the reaction HI* → H* + I* on Mo(110) precovered with 1.1 PhMe per nm², 1.75 nm² cell by rev-vdW-DF2 => I-H distance in the transition state (breaking bond) 1.83 Å, magnitude of the transition state's imaginary frequency (rigid slab) 140 cm-1, net Bader charge on the adsorbate in the transition state -0.28 e, zero-point correction to the forward barrier -0.04 eV